DFT results

r2SCAN run on RbLiBeF4 in P63 finished: calculated density = 2.93 g/cm³, decomposition energy ΔE_d (compound minus competing phases) = -5 meV atom⁻¹, cohesive energy per atom = 4.71 eV atom⁻¹
r2SCAN+rVV10 run on BOF in Cmc2₁, No. 36 finished: calculated density = 2.59 g/cm³, decomposition energy ΔE_d (compound minus competing phases) = 20 meV atom⁻¹, cohesive energy per atom = 6.10 eV atom⁻¹
r2SCAN+U run on Fe₂CuO₃ in R3m, No. 160 finished: formation energy per atom = -1.3 eV atom⁻¹
r2SCAN run on RhLaB in P2₁3, No. 198 finished: Rh d-band mismatch vs. Cu (occupied states) = 0.23 eV
HSE06 run on Na2HgSnSe4 in I-4 finished: formation energy per atom = -0.7 eV atom⁻¹
PBE run on MnCuS₂ in Pna2₁, No. 33, no spin finished: calculated density = 4.48 g/cm³, cohesive energy per atom = 3.66 eV atom⁻¹, density of states at the Fermi energy = 0.64 per eV per atom
r2SCAN run on CsTe₂O₆ in R3̄m, No. 166 finished: net magnetic moment μ = 0.0 μB per atom
PBE run on EuBa₃Te₄ in Pm3̄m, No. 221 finished: mean atomic volume = 42 Å³/atom